{"compound": "melt-quenched amorphous silicon-oxygen (33.3 at.% Si and 66.7 at.% O)", "system": "W substitutional on Si (WSi), ⟨…⟩ over sites", "method": "hybrid DFT (HSE06)", "remark": "this method missed its lab check; a learned potential made the glass; HSE06 spreads holes too much in silica; often inside a band", "vertical level above valence band (charge 0 to -1) [eV]": 7.86, "vertical level below conduction band (charge 0 to -1) [eV]": -0.36}
{"compound": "amorphous ZrO2", "system": "Au on Zr's site, mean over sites", "method": "hybrid DFT (HSE06)", "remark": "this method missed its lab check; a learned potential made the glass", "vertical level above valence band (charge -2 to -3) [eV]": 4.34, "vertical level below conduction band (charge -2 to -3) [eV]": 0.87, "vertical level above valence band (charge -3 to -2) [eV]": 1.16, "vertical level below conduction band (charge -3 to -2) [eV]": 4.05}
{"compound": "amorphous HfSiO4", "system": "interstitial Ru, mean over sites", "method": "hybrid DFT (HSE06)", "remark": "this method missed its lab check; a learned potential made the glass", "vertical level above valence band (charge +1 to 0) [eV]": 5.27, "vertical level below conduction band (charge +1 to 0) [eV]": 0.68, "vertical level above valence band (charge 0 to +1) [eV]": 2.24, "vertical level below conduction band (charge 0 to +1) [eV]": 3.70}